Calculated properties

Task: estimate the r2SCAN+rVV10 result for Pt adatom on a free-standing GaSe monolayer containing a single top-layer Se vacancy (deposited from above, final relaxed position).
Answer: Bader charge of Pt -0.71 e, atomic moment of platinum by Hirshfeld analysis 0.00 μ_B, total magnetisation 0 μ_B and minimum Pt–Ga distance 2.40 angstrom

Q: What does DFT-r2SCAN give for interstitial Pt (Pt_{i}) diffusion in orthorhombic TiSi2 (Fddd) (axes labelled in order of increasing length, a to c)?
A: The Q_Bader(Pt), lowest-energy state is -2.92 e, the Pt magnetic moment in the lowest-energy configuration is 0.0 μ_B, the defect relaxation volume in the ground state is 27.8 Å3, the shortest Pt-Si distance in the lowest-energy state is 2.23 angstrom and the shortest Pt-Ti distance in the lowest-energy state is 2.64 angstrom.

Task: estimate the r2SCAN on r2SCAN+rVV10 geometries result for a surface Pt atom (bonded to 9 Pt, and to Ru of the adsorbate; 0.1 Å above the adsorbate-free surface's top heavy atom; one of 2 alike) beside the adsorbed product of the step RuCp2 → Ru(C5H5)* + C5H5* on bare Pt(111) (coverage 0.94 per nm²) (remark: the program warned about the relaxation's electronic state; the product may have lower forms).
Answer: Pt Bader charge (ground state) -0.12 e, final-state Bader charge of Pt, including the core-hole charge -0.05 e and spread of the Pt 4f7/2 initial-state shifts across like atoms (highest minus lowest) 0.09 eV

Task: estimate the r2SCAN+rVV10 result for a single Pt adatom on free-standing pristine monolayer h-BN under 6% biaxial tensile strain (at its adsorption site).
Answer: Bader charge of Pt -0.08 e, atomic moment of platinum by Hirshfeld analysis 0.00 μ_B, total magnetisation 0 μ_B and minimum Pt–N distance 1.98 angstrom

Task: estimate the r2SCAN on r2SCAN+rVV10 geometries result for a Pt atom (in C2H6Pt; bonded to 2 C, and to 2 Si of the surface) of reacted Pt(MeCp)Me3 (split into C8H13Pt (on Si) and CH3 (on Si)) on p(2×2) asymmetric-dimer reconstruction of clean Si(100) (adsorbate coverage of 0.85 per nm²) (remark: other products may be lower).
Answer: Pt Bader charge (ground state) -0.25 e, final-state Bader charge of Pt, including the core-hole charge -0.15 e and Bader electrons gained by the adsorbate upon core-hole creation (overestimates the charge transfer) 0.50

Q: What does DFT-r2SCAN give for platinum on the molybdenum sublattice at the (110) stacking fault in tetragonal MoSi2 (I4/mmm) (one half-crystal displaced by 1/4[1-11] relative to the other)?
A: The Bader charge of Pt at the site nearest the fault plane is -1.32 e, the dNN(Pt), site closest to fault plane is 2.479 angstrom, the Bader charge of Pt far from the fault is -1.20 e, the Pt nearest-neighbour distance far from the fault plane is 2.635 angstrom and the relaxation volume Ω_rel in the bulk-like region distant from the fault is 2.3 Å3.

Q: What does r2SCAN+rVV10 give for one Pt atom on free-standing monolayer 1H-MoS2 with one S vacancy in the upper face (where it lands from above)?
A: The Bader charge of Pt is -0.40 e, the atomic moment of platinum by Hirshfeld analysis is 0.00 μ_B, the total magnetisation is 0 μ_B and the minimum Pt–Mo distance is 2.61 angstrom.

Q: What does DFT-r2SCAN give for a Pt dopant on a C site in cubic TaC (Fm-3m)?
A: The Bader charge on Pt is -1.40 e, the atomic magnetic moment of platinum is 0.0 μ_B, the relaxation volume is 15.4 Å3, the minimum Pt-Ta distance is 2.48 angstrom and the minimum Pt-C distance is 3.18 angstrom.

Q: What does DFT-r2SCAN give for Pt on Al's site in RuAl (Pm-3m)?
A: The Bader charge on Pt is -0.65 e, the atomic magnetic moment of platinum is 0.0 μ_B, the relaxation volume is 3.4 Å3, the minimum Pt-Ru distance is 2.61 angstrom and the minimum Pt-Al distance is 2.98 angstrom.

Q: What does DFT-r2SCAN give for a Pt dopant on a Si site in orthorhombic NiSi (Pnma)?
A: The Bader charge on Pt is -0.83 e, the atomic magnetic moment of platinum is 0.0 μ_B, the relaxation volume is 4.3 Å3, the minimum Pt-Si distance is 2.47 angstrom and the minimum Pt-Ni distance is 2.50 angstrom.

Task: estimate the DFT-r2SCAN result for Pt substituting for Ti in amorphous TiN (site average) (remark: a learned potential made the glass).
Answer: Bader charge of Pt -0.28 e, atomic volume of Pt from Bader analysis 19.9 Å3, local moment on the Pt atom 0.0 μ_B and minimum interatomic distance to Pt 2.01 angstrom

Q: What does r2SCAN+rVV10 give for one Pt atom on free-standing pristine graphene, at 2% biaxial tension (where it lands)?
A: The Bader charge of Pt is 0.04 e, the atomic moment of platinum by Hirshfeld analysis is 0.00 μ_B, the total magnetisation is 0 μ_B and the minimum Pt–C distance is 2.07 angstrom.